Computed values

| Formula | Symmetry | Method | Result |
|---|---|---|---|
| TlAgHgTe2 | Cmc21 | an optimally tuned hybrid (PBE-based, with a spin-orbit correction) | computed Eg^dir − Eg (optimally tuned hybrid) 0.28 eV |
| AgBiSe2 | P-3m1 | r²SCAN+rVV10 | ΔHf -0.30 eV per atom |